Simulation summary

Al2 As4 Ba3 (No. 62), (011)-oriented surface, Ba-terminated, with As beneath, from the bulk band edges
functional: r²SCAN+rVV10
ionization energy: 3.79 eV

6H-perovskite Ba₃NiRu₂O₉, (0001)-oriented surface, terminated by a half-occupied layer of Ni, with BaO₃ beneath, from the bulk band edges
functional: r²SCAN+U
ionization energy: 4.60 eV